When ScYAl2O6 (space group I-42m) is calculated with SevenNet-l3i5 (machine-learned potential), the volume is 10.0 Å³/atom.

We ran PET-MAD-S 1.6 (machine-learned potential) on Ta5NbV2C8 (space group P2/m) (+1% uniaxial strain along [100]) and found that its energy relative to the unstrained cell is 1.115 meV/atom and its uniaxial stress, positive in tension is 3.368 GPa.

We ran MACE-MPA-0 (machine-learned potential) on ZrTi3Si4 (space group Pm) and found that its volume is 15.6 Å³/atom.

When CrO3 (space group Ama2) (under uniaxial strain of +3% in the [100] direction) is calculated with r²SCAN+D3(BJ) (remark: doubtful), the calculated smallest direct gap is 2.107 eV. In experiments on unstrained CrO3 (Ama2), the optical gap is 2.0 eV.

We ran r²SCAN on Zn3PAs (space group Cmme) (pressure: 4 GPa) and found that its longest distance from P to its first shell of neighbours is 2.418 Å and its change in volume is -4.728 %.

We ran LDA on Zr3Si3N8 (space group R3) (constrained to the Ge3Si3N8 lattice) and found that its mean distance to the nearest neighbour is 1.852 Å and its mean distance from the Zr site to its 4 nearest neighbours is 2.045 Å.

We ran LDA on ordered Mg0.75Zn0.25O (space group Pm-3m) (under biaxial strain of +2% in the (001) plane) and found that its energy relative to the unstrained cell is 7.036 meV/atom and its mean in-plane stress, positive in tension is 5.800 GPa.

We ran PET-OMat-S (machine-learned potential) on Co2P (space group Fm-3m) (on the lattice of Ir2P) and found that its bulk modulus is 54 GPa.